DFT results

| compound | method | remark | distance to the nearest Ti atom (at the easiest hop's saddle) [Å] | height above the clean surface's outermost atom (at the easiest hop's saddle) [Å] | magnitude of its Hirshfeld spin moment (at the easiest hop's saddle) [μB] |
|---|---|---|---|---|---|
| lone Zr ad-atom on Ti(0001) | DFT-PBEsol | the program warned about an electronic state | 2.64 | 1.98 | 0.15 |